Simulation summary

WC predicts that the In2SrP2(11-20) surface in R-3m (8.2 Å thick) has a valence band maximum below the vacuum level of 3.34 eV. MS2 predicts that the HgCd2Se2Te(100) surface in Imm2 (11.0 Å thick) has a valence band maximum below the vacuum level of 5.31 eV. r²SCAN+D3(BJ)+SOC predicts that the (100) surface of Ba2InO3Cl in P4/nmm (10.5 Å film) has a valence band maximum below the vacuum level of 4.65 eV. DFT-r2SCAN predicts that the Al3AsSb2(100) surface in I-4m2 (8.5 Å thick) has a valence band maximum below the vacuum level of 5.13 eV.